First-principles data

LAK on r2SCAN geometries predicts that an H atom (neighbours In at 1.80 Å (which has 4 O), Zn at 2.17 Å (4 O); nearest O at 2.65 and 2.98 Å) at an O vacancy holding one H (charge +1; as H on metal; the missing O was bonded to 2 In and 2 Zn; nearest metals In at 2.2 Å, Zn at 2.3 Å, Zn at 3.2 Å, In at 3.3 Å and Ga at 3.5 Å) in amorphous InGaZnO4 of low density (5.24 g/cm³) (remark: such values missed their lab check, which had only other elements; a learned potential made the glass; includes a lasting rearrangement of the glass) has a NQCC C_Q for ²H of 0.046 MHz and an EFG asymmetry parameter η of 0.26.